{"compound": "alpha-Bi2Te3", "system": "Bi-site Gd (GdBi)", "method": "HSE06 hybrid DFT", "remark": "this method missed its lab check", "only stable charge state q [e]": 0.00}
{"compound": "amorphous Ga-Zn oxide (Ga:Zn = 1:5)", "system": "Zn atom (bonded to 4 O; 2.81 Å from the defect) at interstitial H (charge +1; as a hydroxyl; nearest metals Zn at 2.4 Å, Ga at 2.5 Å, Zn at 2.6 Å, Ga at 2.6 Å and Zn at 2.8 Å)", "method": "r2SCAN meta-GGA", "remark": "such values missed their lab check; a learned potential made the glass", "⁶⁷Zn quadrupolar coupling constant C_Q [MHz]": 21.4, "EFG asymmetry parameter η": 0.72}